[DFT-r2SCAN] zinc-blende AlAs in F-43m, interstitial Zn, in the lowest form on its migration path (remark: not checked against measurements): defect relaxation volume in charge state +2 at EF = E_VBM = 12.6 Å³, relaxation volume at charge +2, Fermi level at the bottom of the conduction band = 6.3 Å³
[r2SCAN-D4/SMD//B3LYP-D4 with no outer waters] aqueous conversion of [Cd(C6H5O7)(OH)(H2O)]²⁻ (roughly trigonal bipyramidal, singlet, ligand bound by 1 alcohol OH and 2 carboxyl O, protonated at coordinated alcohol O) to [Cd(C6H5O7)(OH)(H2O)2]²⁻ (trigonal bipyramidal, singlet, ligand bound by 1 alcohol OH and 1 carboxyl O, protonated at coordinated alcohol O), balanced by liquid water; ligand, in any protonation state: citrate (remark: not checked against measurements): standard-state Gibbs free energy change (25 °C) = 15.5 kJ/mol
[DFT-r2SCAN] Si, nearest-neighbor C_i–Zn_Si pair, total magnetic moment 0 μB for q = 0 and 1 μB for q = -1, metastable configuration at q = 0 (remark: the same atoms are lower as another defect; such values missed their lab check): structural relaxation energy of the q = 0 state from the atomic positions of the q = -1 state = 0.06 eV, Huang–Rhys factor in charge state 0, starting from the geometry of charge state -1 = 1.9, effective vibrational quantum ħΩ at charge 0 along the generalized coordinate Q between charge states 0 and -1 = 29 meV, structural relaxation energy of the q = -1 state from the atomic positions of the q = 0 state = 0.06 eV, Huang–Rhys factor in charge state -1, starting from the geometry of charge state 0 = 2.0, effective vibrational quantum ħΩ at charge -1 along the generalized coordinate Q between charge states 0 and -1 = 28 meV
[r2SCAN+rVV10] a-SiO2 terminated by OH at an areal density of 4.1 nm⁻², band of the Si-O stretch of OH bonded to Si (mixed with the motion of the slab's own bonds; the 2nd highest in wavenumber of 3 such; 3 modes per cell) at the reacting site after the step O-H* + O-Ru(C5H5)* → (O)2Ru* + CpH (earlier: RuCp2 binds at O-H and loses Cp as CpH), cell covering 1.5 square nanometres (remark: such values missed their lab check in r2SCAN+rVV10; one small patch, and a learned potential made the glass; the product may have lower forms): harmonic wave number of the lowest-energy mode in the band = 950 1/cm, upper end of the band's harmonic frequency range = 973 1/cm
[r2SCAN ΔSCF] In-Ga-Zn oxide (amorphous, 3:2:1 metal atomic ratio), O atom (neighbours Ga at 1.80 Å (which has 4 O), In at 2.04 Å (5 O), In at 2.13 Å (4 O); 2.54 Å from the defect) at interstitial H (charge -1; as H on metal; nearest metals Zn at 1.8 Å, In at 1.9 Å, Ga at 2.6 Å, Ga at 3.0 Å and In at 3.0 Å) (remark: not checked against measurements; a learned potential made the glass; usually not the lowest form at this charge; without the cell's charged background, about 0.2 eV higher per unit of positive charge): oxygen 1s core-level binding energy minus its mean value in the film without defects = -0.10 eV
[TASK] Si vacancy (V_Si) near the Al2O3/4H-SiC(0001) interface, 1.4 Å deep in 4H-SiC from interface 2, Al2O3 on the (000-1) C face, 4-fold C-coordinated site (remark: one site in one model; the defect moves or rebonds away from this site; includes a wider rearrangement of the stack; not converged with the cell's size; the same calculation in HSE06 missed its lab check): disproportionation energy U_eff for 2 D^q → D^(q+1) + D^(q−1), q = +1 = -0.13 eV
[r2SCAN+rVV10] clean anatase TiO2(101), O atom (bonded to C and Al, and to Ti of the surface) of intact adsorbed AlMe2(OiPr), 0.86 nm⁻² coverage: O–C bond length = 1.47 Å, O–Al bond length = 1.88 Å, O–Ti(surf) bond length = 2.03 Å, height h above the top non-H atom of the adsorbate-free slab = 1.2 Å
[CCSD(T)//PBE0-D3(BJ)] gas-phase reaction CrCp2 + NH3 → CrCp(NH2) + CpH (remark: not checked against measurements; a ground state's spin is unsure; the program warned about an electronic state; the products need a change of spin; the barrier from the reactants' complex may be much higher): ΔH‡ (298 K), one step, relative to separated reactants = 176.8 kJ/mol
[DFT-HSE06] monoclinic HfO2 in P21/c, Sr on Hf's site next to W on Hf's site, charge -1, spin 1/2, about C1 symmetry, nucleus: O with 1 W at 1.95 Å and 2 Hf at 2.14 to 2.16 Å, 1.95 Å from the atom with the most spin: ¹⁷O isotropic hyperfine coupling constant = 2.60 MHz, ¹⁷O dipolar hyperfine coupling T (A∥ = a_iso + 2T) = -5.59 MHz, eQV_zz/h at the ¹⁷O nucleus = -2.96 MHz, nuclear quadrupole coupling asymmetry η = 0.80, Voronoi spin population of the atom = 0.037 electrons, local p-channel spin population (PAW-sphere projection) = 0.009 electrons
[harmonic transition-state theory on optB88-vdW//rev-vdW-DF2] SiH2I2* → SiHI2* + H* on F-precovered, Si-terminated tetragonal WSi2(112) (14.5 F/nm²), 1.24 nm² of surface per periodic cell (remark: the same calculation in rev-vdW-DF2 missed its lab check on clean surfaces' barriers; the layer has a lower arrangement that the search missed; the surface itself rearranges; counts from the reactant's rearranged layer; may include a further rebuilding of the surface; only an estimate, as no saddle converged): base-10 logarithm of the reaction probability per incident gas molecule at 300 °C, if not blocked by the layer = -12.1
[r2SCAN+rVV10//rev-vdW-DF2] the reaction CH3C(O)O* + O* → CH2C(O)O* + OH* on Pt(111) (remark: not checked against measurements): ΔE of reaction with adsorbates at infinite separation = 0.55 eV
[r2SCAN with HSE06 band edges] cuprite Cu2O, Re_Cu (remark: a charge may not be stable): highest stable defect charge state = 2 e
[r2SCAN on r2SCAN+rVV10 geometries] bare TiN(100), surface Ti atom (bonded to 5 N, and to O and Al of the adsorbate; 0.1 Å below the adsorbate-free surface's top heavy atom) beside the adsorbed product of the step AlMe2(OiPr) → AlMe(OiPr)* + Me*, coverage 0.86 per nm² (remark: the program warned about the relaxation's electronic state; the product may have lower forms): ground-state Bader charge of Ti = 1.77 e, Bader charge of Ti with the core hole (hole charge included) = 1.40 e
[binary-encounter-Bethe (BEB) theory on G0W0 levels//ωB97X-D3(BJ)] gaseous WF5(NEtMe), name: (ethylmethylamido)pentafluorotungsten (remark: not checked against measurements): k_ion (Maxwellian electrons, kBT = 2 eV) = 1.4e-16 m³/s, k_ion (Maxwellian electrons, kBT = 3 eV) = 1.7e-15 m³/s, k_ion (Maxwellian electrons, kBT = 5 eV) = 1.5e-14 m³/s, k_ion (Maxwellian electrons, kBT = 10 eV) = 1e-13 m³/s
[DFT-PBEsol] (110)-oriented germanium with hydrogen surface termination outside the reaction site, band of the bend of GeH bonded to three Ge (4 modes per cell) beside the reacting site before the step H2S(g) → SH* + H* (at two bonded surface atoms (bare Ge and bare Ge)), cell covering 1.4 square nanometres: intensity-weighted mean harmonic frequency = 543 1/cm
[r2SCAN+rVV10] As2Se3 (amorphous), one He atom, lowest-energy interstitial site of one cell, centre 3.27 Å from the nearest pristine host atom, shortest contact with the host He···Se 3.38 Å (remark: not checked against measurements; a learned potential made the glass): solution energy (relative to the free gas, negative if bound) = -0.01 eV, solution-energy zero-point correction ΔE_ZPE = 0.02 eV
[LC-ωPBE-D3(BJ)/SMD//B3LYP-D4] the aqueous cleavage of the Si-N bond of SiF3-NHBH2 (a cluster model of SiBN) by water (helped by H3PO4), 3 further explicit waters, etchant at 1 mol/L, associative path (remark: this method missed its lab check; no saddle was found, so a constrained structure stands in for it): G_rel of the 1st TS (forming Si–O bond, 25 °C, zero at separated reactants) = 50.9 kJ/mol
[r2SCAN ΔSCF on r2SCAN+rVV10 geometries] AlN(0001), with three F for every four top Al atoms, surface Al atom (bonded to 3 N and F; 1.8 Å below the adsorbate-free surface's top heavy atom) beside intact adsorbed EtSH, coverage 1.00 per nm² (remark: its lab check passed, but had no case like this; the slab has an unscreened polarization field; the slab's own field lowers the top's lines by roughly 0.55 eV against the substrate's; its calibration, in a metal, may not carry over; a bond of the surface opens): binding energy Eb of the aluminum 2p3/2 level with respect to the vacuum level of the surface without adsorbates (calibrated to one measured line) = 80.89 eV
[LAK on r2SCAN geometries] a-In-Ga-O (cation ratio In:Ga = 2:1), In atom (neighbours O at 2.08, 2.19, 2.22, 2.23, 2.25 and 2.61 Å; nearest metal Ga at 3.09 Å; 3.42 Å from the defect) at an O vacancy with one H 2.7 Å away (charge 0; as H on metal; the missing O was bonded to 2 In and 2 Ga; the metals nearest to the vacant site are In at 1.9 Å, Ga at 2.1 Å, In at 2.2 Å, Ga at 2.5 Å and Ga at 3.6 Å) (remark: a learned potential made the glass; this form is never the stable one in HSE06): l = 0 component of the spin population in the atom's PAW augmentation sphere = 0.002 electrons, l = 1 projected spin population in the atom's PAW augmentation sphere = 0.002 electrons, on-site d spin population (PAW sphere) = 0.000 electrons
[rev-vdW-DF2] solid Li2(hmds)2(C4H10O)2 (C4H10O has SMILES CCOCC), molecular crystal, space group P-4n2, 2 formula units per primitive cell: lowest Γ-point optical phonon wavenumber = 30 1/cm
[harmonic transition-state theory on rev-vdW-DF2] CHCHCCH* fragmentation step giving C2H2* + CHC* on an Ir(100) slab (remark: this method missed its lab check on barriers): log10 of the forward rate coefficient in s⁻¹ at 200 °C = 1.0, log10 of the forward rate coefficient in s⁻¹ at 300 °C = 3.2, log10 of the forward rate coefficient in s⁻¹ at 400 °C = 4.7, log10 of the reverse reaction rate per site in s⁻¹ at unit coverages and 300 °C = -0.2
[DFT-r2SCAN] In-Ga-Zn oxide (amorphous, 2:1:3 metal atomic ratio), In atom (bonded to 4 O; 3.44 Å from the defect) at interstitial H (charge -1; as H on metal; nearest metals Zn at 1.9 Å, In at 1.9 Å, Zn at 2.1 Å, Zn at 2.2 Å and In at 3.4 Å) (remark: not checked against measurements; a learned potential made the glass; usually not the lowest form at this charge; includes a lasting rearrangement of the glass; without the cell's charged background, about 0.2 eV higher per unit of positive charge; with the core hole its sign may differ): initial-state In 1s core-level binding energy shift relative to the In average in the defect-free film = 0.63 eV, initial-state In 1s core-level binding energy shift relative to the same atom in the defect-free structure = -0.11 eV
[r2SCAN on r2SCAN+rVV10 geometries] hydroxylated α-Al2O3(0001) surface with 5.1 terminal and 5.1 bridging OH groups per nm², surface O atom (bonded to 2 H and Al; donating an H bond to O; 0.3 Å below the adsorbate-free surface's top heavy atom) beside intact adsorbed MeOH, 0.73 nm⁻² coverage (remark: a bond of the surface opens): ground-state Bader charge of O = -1.38 e, Bader charge of O with the core hole (hole charge included) = -0.86 e
[PBEsol (partly with r2SCAN force constants) + T-matrix and Boltzmann transport] bixbyite In2O3 in Ia-3, Sc_In, 1 × 10²⁰ cm⁻³ defects in the +2 charge state on C2 indium sites, relaxation time approximation at 300 K, excluding phonon scattering by free carriers (remark: the same calculation in r2SCAN missed its lab check on dopants that give free carriers; the defect's scattering is probably a little low): frequency below which phonons carry 50% of the heat = 1.3 THz, phonon mean free path (MFP) at which cumulative κ reaches 50% of the total = 130 nm
[ωB97X-D3(BJ)] protolytic elimination of HF from Al(NH2)2F + NH3 to form Al(NH2)3 in the gas phase: length of the first reactant's aluminum–fluorine bond undergoing reaction = 1.66 Å, MBO(Al–F) for the reacting bond in the first reactant = 1.07, Hirshfeld charge q_Al in reactant 1 = 0.67 e, separation between the H and N atoms of the second reactant's reacting bond = 1.01 Å, Mayer's bond order for the reacting hydrogen-nitrogen bond in the second-listed reactant = 1.00
[r2SCAN on HSE06 geometries] zincite (ZnO), Tc on Zn's site, charge +1, spin 2, about Cs symmetry, nucleus: Zn with 4 O at 1.95 to 1.96 Å, 3.41 Å from the atom with the most spin, mean of 2 alike (remark: the isotropic part lacks core polarization): a_iso(⁶⁷Zn) = 4.14 MHz, b(⁶⁷Zn) (hyperfine convention A∥ = a + 2b) = 0.27 MHz
[DD-RSH-CAM] Si2CN4 in Aea2, Mn_i (remark: a lower state may be missing; less sure for a partly filled d or f shell; this method missed its lab check): ε(+2/+1) − Ev = 3.95 eV, Ec − ε(+2/+1) = 3.51 eV, ε(+1/0) − Ev = 4.54 eV, Ec − ε(+1/0) = 2.92 eV, ε(0/-1) − Ev = 5.22 eV, Ec − ε(0/-1) = 2.24 eV
[PBEsol on HSE06 geometries] C in Fd-3m, Cd on C's site, charge -1, spin 1/2, about C3v symmetry, nucleus: Cd with 12 C at 1.90 to 2.60 Å, part of the defect, 1.94 Å from the atom with the most spin (remark: a mean over unlike nuclei or directions; the isotropic part lacks core polarization): ¹¹¹Cd isotropic hyperfine coupling constant = 108 MHz, anisotropic ¹¹¹Cd hyperfine coupling constant b (A∥ = a + 2b) = -115 MHz
[DFT-r2SCAN] MgO, nearest-neighbor F_O–B_Mg pair, charge state +2 (remark: such values missed their lab check): O 1s ΔBE (initial state, defective minus perfect crystal, 2-atom average at 1.8 Å from the defect center) = 2.62 eV, initial-state O 1s BE shift vs. pristine bulk (one atom, 2.6 Å from defect center) = 2.53 eV, O 1s ΔBE (initial state, defective minus perfect crystal, 2-atom average at 3.8 Å from the defect center) = 0.71 eV, initial-state O 1s BE shift vs. pristine bulk (one atom, 3.9 Å from defect center) = 0.86 eV
[DFT-r2SCAN] ZnSe, Cu_Zn, total magnetic moment 1 μB for q = 0 and 0 μB for q = -1 (remark: from an extrapolated curve; such barriers missed their lab check, and real ones can be far lower): hole capture barrier Eb (classical, CCD, initial charge state q = -1) = 0.29 eV
[harmonic transition-state theory on rev-vdW-DF2] TiSi2(131) surface step SiH3I(ad) → SiH3(ad) + I(ad) (Strukturbericht C54, Si/Ti-terminated, cell edges a < b < c) (remark: this method missed its lab check on barriers; it probably has a faster way to split; no saddle, as the path falls straight to the products): log10 of the forward rate coefficient in s⁻¹ at 200 °C = 13.0, log10 of the forward rate coefficient in s⁻¹ at 300 °C = 13.1, log10 of the forward rate coefficient in s⁻¹ at 400 °C = 13.1, log10 of the reverse reaction rate per site in s⁻¹ at unit coverages and 300 °C = 3.6, reactive sticking coefficient at 300 °C (log10) = 0.0
[DFT-HSE06] N_3≡P configuration, P substituting for the dangling-bond Si, near the interface of Si3N4 on the polar GaN faces, 5.1 Å from the N-face GaN (000-1) interface (interface 2) into the amorphous Si3N4 (remark: one site in one model): total spin moment in charge state -1 = 1 μB, P–N bond length, the shortest bond of the P atom, in charge state -1 = 1.672 Å, IAO charge of the P atom, charge state -1 = 0.65 e, Hirshfeld spin population of the most spin-polarized atom, P, charge state -1 = 0.49 μB